Computed values

## AlPt6Hf (space group P4/mmm)
hybrid DFT (HSE06) results
computed energy band gap: 0.00 eV

## MoTiSTe3 (space group P3m1), vanadium-for-titanium substitution, 1 in 4
rVV10 results
remark: doubtful: the moment doesn't fit the electron count, so bands are partly filled on this k-mesh
net spin magnetization integrated over the cell: 1.296 μ_B
maximum atom-resolved spin moment: 0.963 μ_B

## Mg3BN3 (space group P63/mmc), F substituting for N (4-fold site), 1 in 18
DFT (r2SCAN) results
cell length a: 3.540 Å
cell length c: 16.06 Å
mean distance between the dopant and the closest atom: 1.973 Å
volumetric strain based on volume per atom: 1.168 %

## SrNiSi2 (space group P21/m)
DFT-PBEsol results
average volume per atom: 17.8 Å^3/atom

## InAu4 (space group I4/m), (100) facet, 13.2 Å film
DFT (LDA) results
remark: doubtful: the cells may differ in a second way, such as a distortion that only some of them made, so their differences needn't come from the stated change
electron work function: 4.90 eV

## NbTaV2O8 (space group Immm)
DFT-PBEsol results
net magnetization: 0.31 Bohr magnetons per atom

## Pt2Pd8Sn (space group C2/m), (001) surface, 17.8 Å film
r²SCAN-L results
remark: doubtful: it includes the strain energy of another functional's geometry
surface energy σ: 1.82 J/m^2

## Al3Cu2NiZr3 (space group P-62m)
DFT (r2SCAN) results
cell length a: 6.522 Å
cell length c: 3.973 Å
mass per unit volume: 6.132 g/cc
mean distance to the closest neighbouring atom: 2.571 Å
min. internuclear distance: 2.521 Å

## Pt6ScMg (space group P4/mmm)
HSEsol results
average volume per atom: 15.0 Å^3/atom

## HfNbNiGe2 (space group C2/m)
PET-OMat-S (machine-learned potential) results
bulk modulus B0: 163 GPa

## CoNi4 (space group I4/m), (001) surface, 5.2 Å film
mBEEF results
net magnetization: 1.04 Bohr magnetons per atom

## Co3B2O6 (space group Pnnm), iron-for-cobalt substitution (site 1 of 2), 1 in 12
SOGGA11 results
remark: not the ground state
net spin magnetization integrated over the cell: 37 μ_B
maximum atom-resolved spin moment: 3.733 μ_B

## In2AlP3 (space group Cm), (010) surface, 18.3 Å film
DFT-PBEsol results
electron affinity (EA): 4.32 eV

## PdYGe2 (space group P2_1/m), (010) facet, 8.5 Å film
r²SCAN+D3(BJ)-ATM results
electron work function: 4.04 eV

## Ag2S (space group Cmcm)
DFT (r2SCAN) results
cell length a: 4.754 Å
unit-cell edge length b: 6.975 Å
cell length c: 7.390 Å

## Cr3TiTa2P3 (space group Amm2)
DFT-PBEsol results
bulk modulus B0: 251 GPa

## Pt2AgSe4 (space group I41/amd), Sb substituting for Pt, 1 in 8
hybrid DFT (HSE06) results
energy of substitution: 1.04 eV

## Cr4LaSe8 (space group R-3m)
DFT (r2SCAN) results
D(E) averaged from about 0.4 eV below to about 0.4 eV above EF: 0.299 states/eV per atom
spin polarization near the Fermi level: 78.02 %
maximum atom-resolved spin moment: 3.071 μ_B

## AsP (space group P21/m)
r²SCAN+D3(BJ) results
formation energy: 0.06 eV per atom

## AlNb2Sb3 (space group P-4m2)
hybrid DFT (HSE06) results
D(E) averaged from about 0.4 eV below to about 0.4 eV above EF: 0.180 states/eV per atom

## CuZrGeAs (space group P4/nmm)
MS0 results
D(E) averaged from about 0.4 eV below to about 0.4 eV above EF: 0.187 states/eV per atom

## ZrWMoS6 (space group Cm), sheet, 2 layers
HSE06+D3 results
mean distance to the closest neighbouring atom: 2.410 Å
z_max − z_min of the atomic positions: 9.476 Å
mean interlayer spacing ⟨d⟩: 6.263 Å

## VZrSb (space group I4/mmm), (100) facet, 8.0 Å film
DFT-PBEsol results
D(E) averaged from about 0.2 eV below to about 0.2 eV above EF: 0.771 states/eV per atom

## GaInB2As4 (space group P1), (010) facet, 7.4 Å film
hybrid DFT (HSE06) results
computed energy band gap: 1.06 eV